Simulation summary

compound, space group, case, method, remark, result
orthorhombic Ba₃PbO₄, Pmn2₁, -, r2SCAN meta-GGA, -, average volume per atom 21 A^3/atom
pyrochlore calcium pyrotantalate, -, (211) slab, r2SCAN meta-GGA, -, surface formation energy 1.8 J/m²
Pd7Se2, P21/c, (10-2) surface, r2SCAN meta-GGA, -, surface formation energy 0.9 J/m²
rhombohedral KCaAsO₄, R3̄, -, "r2SCAN+U, scaled to measurement", -, r2SCAN+U-derived photon energy of Mn(II) emission 1.94 eV
orthorhombic SrYPd₂, Amm2, -, r2SCAN meta-GGA, -, incompressibility 54 GPa
Ni₂CrO₂(BO₃) ludwigite, -, (001) slab, r2SCAN+U, -, surface formation energy 1.5 J/m²
orthorhombic Ca₃SiBr₂, Immm, (001) slab, r2SCAN+rVV10, -, surface formation energy 0.3 J/m²
trigonal Cs₂₄Pr₈InSb₁₅O₄₈, P3m1, -, HSE06 hybrid DFT, 4f levels left out, theoretical E_g 3.4 eV
ErWB4, Pbam, -, r2SCAN meta-GGA, 4f moments left out, net magnetization 0.0 μB per atom
triclinic NaCa₈SmTi₁₀Si₁₀O₅₀, P1, neutral vacancy on the O sublattice (VO), r2SCAN+U, 4f moments left out, vacancy-induced change in total magnetic moment 2 μB
cubic ordered Hf₀.₂₅Zr₀.₇₅C, Pm3̄m, neutral vacancy on the C sublattice (VC), r2SCAN with the RPA's correction, -, RPA-corrected vacancy formation energy of the most electronegative element 1.33 eV
orthorhombic Ta₃O₈, Pmma, -, r2SCAN meta-GGA, -, density ρ 7.54 g/cm^3; signed distance to the hull of all other phases (positive above) 91 meV atom⁻¹; cohesion energy 7.10 eV per atom; DOS at E_F 0.24 per eV per atom
Sc3AsS, Pnma, -, r2SCAN meta-GGA, -, density ρ 4.20 g/cm^3; signed distance to the hull of all other phases (positive above) 11 meV atom⁻¹; cohesion energy 5.07 eV per atom; DOS at E_F 0.71 per eV per atom
Li2GeVO5, P4/nmm, -, r2SCAN meta-GGA, the magnetic order is undecided, net magnetization 0.0 μB per atom
orthorhombic Mg₃RhIn, Cmcm, (131) slab, r2SCAN meta-GGA, -, surface formation energy 1.1 J/m²
Co4AlGe3, R3, -, DFT (PBEsol), -, density ρ 8.43 g/cm^3; signed distance to the hull of all other phases (positive above) 17 meV atom⁻¹; DOS at E_F 0.72 per eV per atom
hexagonal HfBeB, P6₃/mmc, -, r2SCAN meta-GGA, -, average volume per atom 11 A^3/atom
Ti5MoN6, P63/mmc, -, r2SCAN meta-GGA, -, density ρ 6.07 g/cm^3; signed distance to the hull of all other phases (positive above) 60 meV atom⁻¹; cohesion energy 6.46 eV per atom; DOS at E_F 0.48 per eV per atom
cubic Sc₂Ir₆B, Fm3̄m, "(111) slab, sites: 2", "RPA, on RPBE's structures", -, RPA adsorption energy of CO -2.02 eV
orthorhombic Y₁₁FeAl₂₀O₄₈, F222, -, r2SCAN meta-GGA, the magnetic order is undecided, net magnetization 0.1 μB per atom
orthorhombic Ti₄CO, Imma, -, r2SCAN meta-GGA, -, shear elastic modulus 92 GPa; Young's modulus 233 GPa
orthorhombic Ba₂Fe₆O₁₁, Pnnm, -, r2SCAN meta-GGA, -, net magnetization 0.0 μB per atom
Na2Au3Ga5, Cmc21, -, r2SCAN meta-GGA, -, incompressibility 68 GPa
orthorhombic Ba₃US₇, Imm2, -, r2SCAN meta-GGA, -, shear elastic modulus 21 GPa; Young's modulus 55 GPa
triclinic Sr₂BiV₃O₁₁, P1̄, -, r2SCAN meta-GGA, -, incompressibility 70 GPa
monoclinic HfTiC, C2/m, -, r2SCAN meta-GGA, -, average volume per atom 15 A^3/atom
tetragonal BaAl₂Si₂, I4/mmm, (001) slab, r2SCAN meta-GGA, -, surface formation energy 0.6 J/m²
NaCaMnO4, Pnma, -, r2SCAN+U, -, incompressibility 69 GPa
tetragonal BaC₄O₄ (barium squarate), I4/mcm, -, HSE06 hybrid DFT, -, net magnetization 0.0 μB per atom
BiCuTe, C2/m, -, r2SCAN+rVV10, -, incompressibility 25 GPa
triclinic Cd₈Ga₈P₈OS₇, P1, -, r2SCANh, -, theoretical E_g 2.0 eV
monoclinic LiGe₂Te₃, C2/m, -, HSE06 hybrid DFT, -, theoretical min. direct gap 1.34 eV; theoretical band gap with SOC 0.80 eV